Computed values

| formula | system | functional | remark | result |
|---|---|---|---|---|
| amorphous In-Ga-Zn oxide (In:Ga:Zn = 10:1:1) | O atom (bonded to 3 In; 2.89 Å from the defect) at an O vacancy holding two H (charge 0; as two H on metals; the missing O was bonded to 2 In, 1 Ga and 1 Zn; nearest metals Ga at 2.2 Å, Zn at 2.2 Å, In at 2.2 Å, In at 2.3 Å and In at 3.6 Å) | LAK on r²SCAN geometries | such values missed their lab check; a learned potential made the glass | ¹⁷O C_Q 3.07 MHz |
| amorphous InGaZnO4 generated with a cooling rate of 3 K/ps | O atom (bonded to 1 In, 2 Ga and 1 Zn; to 1 In, 1 Ga and 1 Zn without the defect; 3.46 Å from the defect) at an O vacancy (charge +2; the missing O was bonded to 1 In, 1 Ga and 2 Zn; nearest metals Zn at 1.8 Å, Zn at 1.8 Å, Ga at 2.7 Å, In at 3.0 Å and Zn at 3.0 Å) | r2SCAN | such values missed their lab check; a learned potential made the glass; includes a lasting rearrangement of the glass | ¹⁷O C_Q -1.90 MHz; asymmetry parameter η of the electric field gradient tensor 0.50 |